{"compound": "okayamalite (Ca2SiB2O7)", "system": "Al-on-Si substitution (Al_Si), in the growth that favours it most", "method": "r2SCAN with HSE06 band edges", "remark": "further charges may be stable", "defect formation energy at the valence band maximum (q = +1) [eV]": 2.21, "defect formation energy at the valence band maximum (q = 0) [eV]": 1.69, "defect formation energy at the valence band maximum (q = -1) [eV]": 3.00}
{"compound": "BaPdF4", "space_group": "I4/mcm", "system": "(001) surface, ending in half a plane of Pd over 2 F, from the bulk band edges", "method": "r2SCAN", "VBM depth below vacuum [eV]": 7.2}
{"compound": "scandium gallium oxide (Sc3GaO6)", "space_group": "R-3", "system": "Ni-on-Sc substitution (Ni_Sc)", "method": "r2SCAN with HSE06 band edges", "spectral width of the emission at T = 300 K (e⁻ capture, initial q = 0) [eV]": 0.69}
{"compound": "monoclinic zirconium dioxide", "space_group": "P2_1/c", "system": "Sc–N complex (Sc_Zr–N_O)", "method": "HSE06", "metastable double acceptor level (-1/-2) above Ev [eV]": 1.88, "metastable double acceptor level (-1/-2) below Ec [eV]": 3.33}
{"compound": "lanthanum magnesium iridium oxide (La2MgIrO6)", "space_group": "P2_1/c", "system": "(11-3) face, O-terminated, with 3 O beneath", "method": "r2SCAN", "specific surface energy [J m-2]": 1.4}
{"compound": "beta-Ca3Al2N4", "system": "N vacancy (V_N), site 8f at 0.16 0.07 0.58", "method": "r2SCAN with HSE06 band edges", "remark": "further charges may be stable", "triple donor level (+3/+2) above Ev [eV]": 0.49, "triple donor level (+3/+2) below Ec [eV]": 3.26, "double donor level (+2/+1) above Ev [eV]": 1.15, "double donor level (+2/+1) below Ec [eV]": 2.60}
{"compound": "magnesium manganese selenide (MgMnSe2)", "space_group": "P-4m2", "system": "(100) face, MgSe-terminated, with MnSe beneath and, on the other side, MnSe-terminated, with MgSe beneath", "method": "r2SCAN+rVV10", "average surface energy of the two slab faces [J m-2]": 0.64, "energy of occupied surface states above the valence band maximum [eV]": 0.27, "unoccupied surface-state position below the conduction band edge [eV]": 0.12, "mean tensile surface stress averaged over in-plane directions [N/m]": 0.1}
{"compound": "Ni0.667Co2.333V2O8", "space_group": "Cmce", "system": "random solid solution", "method": "r2SCAN+U", "average sphere-integrated spin moment magnitude per Co atom [μ_B]": 2.58, "average sphere-integrated spin moment magnitude per Ni atom [μ_B]": 1.68, "average sphere-integrated spin moment magnitude per V atom [μ_B]": 0.10}
{"compound": "strontium tungsten nitride (Sr3WN4)", "space_group": "Pmn2_1", "system": "interstitial H (H_i)", "method": "DD-RSH-CAM", "transition level (+1/-1) above Ev [eV]": 2.30, "transition level (+1/-1) below Ec [eV]": 1.51}
{"compound": "sodium iron oxide (Na4Fe2O5)", "space_group": "P2_1/c", "system": "(001) face, terminated by 2 Na, with 2 O beneath, from the bulk band edges", "method": "HSE06", "conduction band minimum below the vacuum level [eV]": 0.9}
{"compound": "monoclinic lithium boron nitride", "system": "O-on-N substitution (O_N), site 4e at 0.49 0.2 0.13", "method": "r2SCAN with HSE06 band edges", "ZPL energy for hole capture by the 0 charge state [eV]": 3.36, "E_rel (h⁺ capture at q = 0) [eV]": 1.76, "average vibrational quantum for hole capture by a center of charge 0 [meV]": 81, "lower-bound Huang-Rhys factor for capture of a hole by the defect with charge 0": 21.9, "classical barrier height Eb for nonradiative h⁺ capture at q = 0 [eV]": 0.36, "luminescence band maximum for radiative capture of a hole by the defect with charge 0 [eV]": 1.59}
{"compound": "BaAgSF", "space_group": "P4/nmm", "system": "F on S's site", "method": "r2SCAN with HSE06 band edges", "remark": "further charges may be stable", "free-to-bound emission linewidth at 300 K (hole capture in charge state -1) [eV]": 0.44}